- kesterite Ag2ZnGeS4 (I-4): HSE06 optical birefringence at a wavelength of 248 nm based on the HSE06 electronic structure 0.175, n(248 nm, HSE06) 2.92
- Cu2CdSiTeSe3 (Cm): HSE06 optical birefringence at a wavelength of 248 nm based on the HSE06 electronic structure 0.178, n(248 nm, HSE06) 2.84